Simulation summary

compound  symmetry  case  functional  density of electronic states g(E) within roughly 0.2 eV on either side of the Fermi level [states/eV per atom]
NiRu  Pmm2  -  DFT (PBEsol)  1.251
BaLaCo2O6  No. 123  ferromagnetic (001) planes stacked antiferromagnetically  LDA+U  0.271